We ran PET-OMat-S+D3(BJ) (machine-learned potential) on t-Se and found that its total energy with respect to the P21/c structure is -62.31 meV atom⁻¹.
When TiO2-II is calculated with DFT (PBEsol), the total energy with respect to the P21/c structure is -11.12 meV atom⁻¹.
When ferroelectric orthorhombic ZrO2 is calculated with optB86b-vdW (remark: doubtful: it includes the strain energy of another functional's geometry), the total energy with respect to the P21/c structure is 12.17 meV atom⁻¹.
When tetragonal HfO2 is calculated with DFT (PBE) (remark: doubtful: it includes the strain energy of another functional's geometry), the total energy with respect to the P21/c structure is 60.08 meV atom⁻¹.
When ZrSe2 in I4_1/amd is calculated with r2SCAN+rVV10 (remark: doubtful: it includes the strain energy of another functional's geometry), the total energy with respect to the P21/c structure is 58.48 meV atom⁻¹.
When AgF2 in P4_2/mnm is calculated with r2SCAN+rVV10 (remark: doubtful: it includes the strain energy of another functional's geometry), the total energy with respect to the P21/c structure is 15.18 meV atom⁻¹.
When ZrS2 in Pca2_1 is calculated with GFN1-xTB (tight binding), the total energy with respect to the P21/c structure is 0.93 meV atom⁻¹.
We ran MACE-MPA-0 (machine-learned potential) on TiVO4 in I-4m2 (starting structure Pmn2_1) and found that its total energy with respect to the P21/c structure is 5.59 meV atom⁻¹.
We ran DFT (PBE) on hexagonal WO3 in P6/mmm and found that its total energy with respect to the P21/c structure is 30.23 meV atom⁻¹.
When NaSb in P6_3/mmc is calculated with PET-OMat-S (machine-learned potential), the total energy with respect to the P21/c structure is 630.1 meV atom⁻¹.
We ran PBE+D3(BJ) on orthorhombic MgSiO3 perovskite (remark: doubtful: it includes the strain energy of another functional's geometry) and found that its total energy with respect to the P21/c structure is 134.7 meV atom⁻¹.
We ran LAK on FeTaO4 in Cmm2 (remark: not the ground state; doubtful: it includes the strain energy of another functional's geometry) and found that its total energy with respect to the P21/c structure is -14.58 meV atom⁻¹.
When TcO2 in Fm-3m is calculated with r2SCAN meta-GGA (remark: doubtful: it includes the strain energy of another functional's geometry), the total energy with respect to the P21/c structure is 332.2 meV atom⁻¹.
When LiMoP2O8 in P3 is calculated with WC (remark: doubtful: it includes the strain energy of another functional's geometry), the total energy with respect to the P21/c structure is 49.52 meV atom⁻¹.
We ran DFT (PBE) on Bi2O3 in P-42_1c (remark: doubtful: it includes the strain energy of another functional's geometry) and found that its total energy with respect to the P21/c structure is 16.46 meV atom⁻¹.
When Sr2CaWO6 in Fm-3m is calculated with TPSS (remark: doubtful: it includes the strain energy of another functional's geometry), the total energy with respect to the P21/c structure is 67.13 meV atom⁻¹.
We ran MACE-MPA-0 (machine-learned potential) on RbH2PO4 in P2_1/m and found that its total energy with respect to the P21/c structure is 6.74 meV atom⁻¹.
We ran DFT (PBE) on VNbO4 in Cmmm (remark: doubtful: it includes the strain energy of another functional's geometry) and found that its total energy with respect to the P21/c structure is 16.75 meV atom⁻¹.
We ran DFT (PBEsol) on orthorhombic ZnGeN2 and found that its total energy with respect to the P21/c structure is -79.82 meV atom⁻¹.
When Ag2Te in I4/mmm is calculated with PET-OMAD-S (machine-learned potential), the total energy with respect to the P21/c structure is 65.41 meV atom⁻¹.